## α-quartz silica, Kᵢ-Zr_Si pair, charge +1, atom: Zr with 4 O at 1.93 to 1.96 Å, part of the defect
HSE06 ΔSCF on r2SCAN geometries results
remark: such values missed their lab check, which had only other elements
Zr 3d BE shift referenced to the zirconium-on-silicon defect with charge 0: 1.03 eV

## the reaction Si2Cl6* → SiCl2SiCl3* + Cl* on Si-terminated tetragonal MoSi2(112) precovered with 8.1 CO per nm², 1.24 nm² cell
RPBE//rev-vdW-DF2 results
remark: the layer has a lower arrangement that the search missed; the surface itself rearranges; the layer rearranges into a lower form than its reference; may include a further rebuilding of the surface; only an estimate, as no saddle converged
transition-state energy relative to the gas-phase reactant: 1.88 eV